First-principles data

HSE06 ΔSCF on r²SCAN+rVV10 geometries predicts that an I atom (bonded to Hf; one of 4 alike) of intact adsorbed HfI4 on Si(100)-2×1 surface saturated with H–Si–Si–OH dimers, all oriented the same way within a row (adsorbed at a surface density of 0.85 × 10¹⁴ per cm²) (remark: its lab check passed, but had no case like this) has a core-level I 3d5/2 binding energy (from the vacuum level of the adsorbate-free surface, calibrated to one measured line) of 624.13 eV.